Computed values

Compound; Space group; Functional; Atomisation energy per atom including spin-orbit effects [eV per atom]; measured
triclinic C12H20Cl2N2OPt; #2; r2SCAN+rVV10; 4.43; -
triclinic LuO4Os; #2; r2SCAN; 6.20; -
rhombohedral O12OsY6; #148; r2SCAN; 6.83; -
monoclinic Ca2Na3O6Ta; #12; r2SCAN; 5.43; -
cubic AlIrNiTi; #216; r2SCAN; 5.67; -
C12H16Cl4N2O6Pt; P-1; r2SCAN+rVV10; 4.60; -
triclinic KO9PtS2; #2; r2SCAN; 4.15; -
monoclinic Pt(NH3)4Cl2·4NH3; #14; r2SCAN+rVV10; 3.40; -
YScIrO6; P-31c; r2SCAN; 5.97; -
monoclinic O9S2Ta2; #14; r2SCAN; 5.75; -
Sc4IrAl; F-43m; r2SCAN; 4.95; -
monoclinic LaN2OTa; #14; r2SCAN; 7.00; -
orthorhombic B4LaW; #55; r2SCAN; 6.52; -
PtP2O7; P-1; r2SCAN; 4.96; -
monoclinic C14H10N2O4W; #15; r2SCAN+rVV10; 5.39; -
Y3PtSi3; Imm2; r2SCAN; 5.49; -
tetragonal K2LaO15Ta5; #127; r2SCAN; 6.90; -
monoclinic Cl6HIr; #12; r2SCAN+rVV10; 2.68; -
monoclinic F13Hf2Na5; #12; r2SCAN; 5.05; -
La2Ta3O8S2; Pnnm; r2SCAN; 7.02; -
Lu2Ta2O7Cl2; C2/m; r2SCAN; 6.74; -
monoclinic Cl6Cu2Hf; #15; r2SCAN+rVV10; 3.90; -
rhombohedral Ir2S3; #167; r2SCAN; 4.82; Ir2S3 (Pbcn): cohesive energy 5.06 eV per atom
monoclinic O4ScTa; #15; r2SCAN; 7.24; -